DFT results

O vacancy near the interface of amorphous HfO₂ on single-layer MoS₂, a-HfO₂ side, 2.2 Å from interface 2, site with 3 Hf nearest neighbors by TASK (remark: one site in one model; shallow levels aren't counted; a lower structure may be missing) → charge state of lowest formation energy for EF from Ev to Ec of monolayer MoS₂ 2 e